First-principles data

the gas-phase oxidative addition Rh(acac) + NH3 → RhH(acac)(NH2), acac: acetylacetonate / ωB97X-D3(BJ) / Hirshfeld charge on Rh in the product 0.40 e
gas-phase oxidative addition of SiH4 to Rh(Me-amd)(CO)2 to give RhH(Me-amd)(SiH3)(CO)2, Me-amd: N,N'-dimethylacetamidinate / ωB97X-D3(BJ) / Hirshfeld charge on Rh in the product 0.27 e
formation of [RhH(acac)I] from [Rh(acac)] and HI by gas-phase oxidative addition, acac: acetylacetonate / ωB97X-D3(BJ) / Hirshfeld charge on Rh in the product 0.41 e
gas-phase oxidative addition of HCl to Rh(Me-amd)(CO)2 to give RhH(Me-amd)Cl(CO)2, Me-amd: N,N'-dimethylacetamidinate / ωB97X-D3(BJ) (remark: a species has a lower, rearranged form; the path may end in a higher isomer of the product) / Hirshfeld charge on Rh in the product 0.38 e
gas-phase oxidative addition of HI to RhCl(CO) to form RhHClI(CO) / ωB97X-D3(BJ) / Hirshfeld charge on Rh in the product 0.39 e
the gas-phase oxidative addition RhCl(PF3) + HCl → RhHCl2(PF3) / ωB97X-D3(BJ) / Hirshfeld charge on Rh in the product 0.35 e
the gas-phase oxidative addition Rh(CH2CHCH2)(CO)2 + SiH2Cl2 → RhH(CH2CHCH2)(SiHCl2)(CO)2 / ωB97X-D3(BJ) (remark: a species has a lower, rearranged form) / Hirshfeld charge on Rh in the product 0.23 e
gas-phase oxidative addition RhCp(CO) + HCl → RhHCpCl(CO) / ωB97X-D3(BJ) / Hirshfeld charge on Rh in the product 0.33 e
the gas-phase oxidative addition RhCl(CO) + H2O → RhH(OH)Cl(CO) / ωB97X-D3(BJ) / Hirshfeld charge on Rh in the product 0.50 e
gas-phase oxidative addition of CH3CH2I to Rh(CH2CHCH2)(CO)2 to form Rh(CH2CHCH2)(C2H5)I(CO)2 / ωB97X-D3(BJ) / Hirshfeld charge on Rh in the product 0.32 e
gas-phase oxidative addition RhCp(CO) + SiH2Cl2 → RhH(SiHCl2)Cp(CO) / ωB97X-D3(BJ) / Hirshfeld charge on Rh in the product 0.24 e
gas-phase oxidative addition of Si2H6 to Rh(CH2CHCH2)(CO) to form Rh(CH2CHCH2)(SiH3)2(CO) / ωB97X-D3(BJ) (remark: the bond is only partly broken in the product) / Hirshfeld charge on Rh in the product 0.19 e
homogeneous gas reaction RhCl(PF3)2 + SiH2 → Rh(SiH2Cl)(PF3)2 (bond insertion) / ωB97X-D3(BJ) / Hirshfeld charge on Rh in the product 0.05 e / Hirshfeld charge on Si in the product 0.19 e
homogeneous gas reaction RhCl3 + SiCl2 → Rh(SiCl3)Cl2 (bond insertion) / ωB97X-D3(BJ) (remark: a ground state's spin is unsure) / Hirshfeld charge on Rh in the product 0.35 e / Hirshfeld charge on Si in the product 0.23 e
the gas-phase oxidative addition Rh(EtCp) + SiH4 → RhH(EtCp)(SiH3) / ωB97X-D3(BJ) / Hirshfeld charge on Rh in the product 0.15 e